Calculated properties

CuAl in C2/m, (111) surface, outer planes as cut: Al2/Cu/AlCu/Cu at depths of 0.0/0.8/1.1/1.4 Å, axes: 12.1 × 4.1 × 6.9 Å | rev-vdW-DF2 (remark: not checked against measurements) | vacuum work function: 4.52 eV